First-principles data

| formula | symmetry | functional | remark | mixing energy relative to Pt₄Zn₃Ga and Pt₄In₃Ga in the I4/mmm structure [meV/atom] |
|---|---|---|---|---|
| ordered Pt₂ZnIn₀.₅Ga₀.₅ | Amm2 | PET-OMAD-S (machine-learned potential) | doubtful: the cell and its end members may not have kept one structure | 29.09 |
| GaIn₂ZnPt₄ | Fmm2 | GGA-PBEsol | doubtful: the cell and its end members may not have kept one structure | 32.4 |